According to r2SCAN, an H atom (neighbours Ga at 1.52 Å (which has 3 O), Zn at 1.94 Å (4 O); nearest O at 2.05 and 2.73 Å) at an O vacancy holding one H (charge -1; as H on metal; the missing O was bonded to 1 In, 2 Ga and 1 Zn; nearest metals Zn at 1.6 Å, In at 2.0 Å, Ga at 2.3 Å, In at 3.2 Å and Ga at 3.4 Å) in low-density a-InGaZnO4 (ρ = 5.24 g/cm³) (remark: such values missed their lab check, which had only other elements; a learned potential made the glass; it may ionize in a larger cell; metals trap two of the electrons, and in HSE06 such forms are almost never as stable as charge +1) has a quadrupole coupling C_Q of ²H of 0.085 MHz and a field-gradient asymmetry η of 0.19.